DFT-r2SCAN predicts that monoclinic VNbS₄ [P2₁/c] has a density of states within about 0.4 eV of the Fermi level of 0.431 states/eV per atom, a spin polarisation near the Fermi level of 77.32 % and a largest spin moment on one atom of 1.602 μB.
vdW-DF-C09 predicts that rhombohedral Li₄Fe₃CoSe₈ [R-3m] has a density of states within about 0.4 eV of the Fermi level of 0.667 states/eV per atom, a spin polarisation near the Fermi level of -67.19 % and a largest spin moment on one atom of 1.040 μB.
DFT-PBE predicts that monoclinic V₂WTiO₈ [Pm] (in the unit cell of Nb₂WTiO₈) has a density of states within about 0.4 eV of the Fermi level of 0.351 states/eV per atom and a spin polarisation near the Fermi level of 70.75 %.
DFT-r2SCAN gives hexagonal LuCo₄B [P6/mmm] a density of states within about 0.4 eV of the Fermi level of 0.872 states/eV per atom, a spin polarisation near the Fermi level of -59.34 % and a largest spin moment on one atom of 1.891 μB.
DFT-PBEsol gives orthorhombic Ru₄IrCu₃Al₆ [Amm2] ((001)-plane biaxial strain: +1.5%) a density of states within about 0.4 eV of the Fermi level of 0.517 states/eV per atom, an energy relative to the unstrained cell of 6.527 meV/atom and a mean in-plane stress, positive in tension of 5.174 GPa.
revPBE gives hexagonal TaNb₅N₆ [P-62m] ((0001)-plane biaxial strain: +1.6%) a density of states within about 0.4 eV of the Fermi level of 0.228 states/eV per atom, an energy relative to the unstrained cell of 11.58 meV/atom and a mean in-plane stress, positive in tension of 10.22 GPa.
r²SCAN+D3(BJ) predicts that monoclinic Hf₂ZrTaSe₈ [P2/m] (-1% axial strain in the [010] direction) (remark: doubtful) has a density of states within about 0.4 eV of the Fermi level of 0.237 states/eV per atom.
MS2 gives monoclinic TaNb₂C₃ [C2/m] (C2/m-ordered, unlike-pair fraction 44%) a density of states within about 0.4 eV of the Fermi level of 0.422 states/eV per atom.
RPBE gives orthorhombic Co₃NiSi₈ [Cmmm] ((001)-plane biaxial strain: -4.5%) a density of states within about 0.4 eV of the Fermi level of 0.252 states/eV per atom.
DFT-PBEsol gives orthorhombic Fe₃C [Pnma] ((100)-plane biaxial strain: +1.5%) (remark: doubtful) a density of states within about 0.4 eV of the Fermi level of 0.866 states/eV per atom, an energy relative to the unstrained cell of 5.029 meV/atom and a mean in-plane stress, positive in tension of 6.113 GPa.
PBE+D3(BJ) gives Nb2Mo2Se5Te3 [Pm] a density of states within about 0.4 eV of the Fermi level of 0.434 states/eV per atom.
DFT-PBE predicts that rhombohedral Al₆As [R-3m] has a density of states within about 0.4 eV of the Fermi level of 0.360 states/eV per atom.
LDA (VWN) predicts that trigonal ordered Hf₀.₂Ti₀.₈Se₂ [P-3m1] (+1.5% axial strain in the [1-100] direction) has a density of states within about 0.4 eV of the Fermi level of 0.314 states/eV per atom.
DFT-PBEsol predicts that tetragonal InGa₅As₂N₈ [P-42m] has a density of states within about 0.4 eV of the Fermi level of 0.152 states/eV per atom.
DFT-PBEsol predicts that trigonal GaAlNAs [P3m1] has a density of states within about 0.4 eV of the Fermi level of 0.109 states/eV per atom.
DFT-PBEsol predicts that hexagonal Zr₄Al₃C₆ [P6₃/mmc] (+1.5% axial strain in the [0001] direction) has a density of states within about 0.4 eV of the Fermi level of 0.099 states/eV per atom, an energy relative to the unstrained cell of 2.753 meV/atom and a uniaxial stress, positive in tension of 5.026 GPa.